Simulation summary

compound, case, functional, remark, result
"hydroxylated α-Al2O3(0001), with 15.3 bridging OH per nm²", "reaction O-H* + TiBr4 → O-TiBr3* + HBr (first ligand exchange), 1.37 nm² surface cell", HSE06-D3(BJ)//r2SCAN+rVV10, -, "computed gap of the thin slab with its surface states (before the step) 5.65 eV; highest occupied level of the slab (before the step, relative to vacuum) -6.32 eV; lowest unoccupied level of the slab (before the step, relative to vacuum) -0.67 eV; computed gap of the thin slab with its surface states (after the step, with any gaseous product gone) 3.50 eV; highest occupied level of the slab (after the step, with any gaseous product gone, relative to vacuum) -7.38 eV; lowest unoccupied level of the slab (after the step, with any gaseous product gone, relative to vacuum) -3.89 eV"
(101) surface of α-cristobalite SiO2 with 4.9 Q³ silanols per nm², "reaction Ga-O-H* + Zr(NMe2)4 → Ga-O-Zr(NMe2)3* + HNMe2 (next cycle's ligand exchange; following O-H* + GaMe3 → O-GaMe2* + CH4 and then O-GaMe2* + H2O → O-GaMe(OH)* + CH4 and then O-GaMe(OH)* + H2O → O-Ga(OH)2* + CH4; the grafted Ga is bonded to one O and one OH of the surface), 1.63 nm² surface cell", HSE06-D3(BJ)//r2SCAN+rVV10, the starting surface has a lower form, "computed gap of the thin slab with its surface states (before the step) 7.13 eV; highest occupied level of the slab (before the step, relative to vacuum) -8.66 eV; lowest unoccupied level of the slab (before the step, relative to vacuum) -1.53 eV"
β-Si3N4(0001) with F and NH coverages of 6.0 and 6.0 nm⁻², "etch step (*N)SiF3 + COF2(g) → *N(COF) + SiF4(g) (COF2 breaking the last Si-N back bond; once the site has reacted with 2 HF), 1.50 nm² supercell", HSE06-D3(BJ)//r2SCAN+rVV10, one edge is a state of the slab's back, "computed gap of the thin slab with its surface states (before the step) 4.99 eV; highest occupied level of the slab (before the step, relative to vacuum) -7.04 eV; lowest unoccupied level of the slab (before the step, relative to vacuum) -2.06 eV; computed gap of the thin slab with its surface states (at the transition state) 4.99 eV; computed gap of the thin slab with its surface states (after the step, with any gaseous product gone) 5.00 eV; highest occupied level of the slab (after the step, with any gaseous product gone, relative to vacuum) -7.17 eV"